DFT results

r2SCAN+SOC predicts that AgAu2Sb2 (I4/mmm, tetragonal) (remark: doubtful: it includes the strain energy of another functional's geometry) has an E_f of 0.23 eV atom⁻¹.
HSE06@PBE gives Ga4Al2P3As3 (P3m1) (+1% uniaxial strain along [11-20], other dimensions held) a computed minimum direct energy gap of 1.501 eV.
SevenNet-l3i5 (machine-learned potential) gives In2GaPAs2 (Cm, monoclinic) a lowest zone-centre optic mode frequency (negative when imaginary) of 67.64 cm-1.
GGA-PBEsol gives ScGaSb2 (P3m1, trigonal) an average electron effective mass of 0.65 mₑ.